Simulation summary

Task: estimate the PET-OMat-S (machine-learned potential) result for tetragonal Nb4CrCuB4 in No. 83.
Answer: bulk elastic modulus 243 GPa

Q: What does r2SCAN give for orthorhombic SnSc2Se2Te2 in No. 44?
A: The calculated band gap E_g is 0.4 eV.

Q: What does PBEsol give for tetragonal Ag3GaTe4 in No. 121?
A: The E_form is -0.1 eV per atom.

Q: What does HISS give for tetragonal CoRu8 in No. 139 (with the lattice vectors of CoNi8)?
A: The density of states within about 0.2 eV of the Fermi energy is 0.609 states/eV per atom.